Computed values

Co2Fe3Ti(PO4)6 (space group R3) | r2SCAN+U shifted to the HSE06 gap | real part of the refractive index at 589 nm with the electric field perpendicular to c 1.56 | refractive index n in the crystallographic c direction at λ = 589 nm 1.58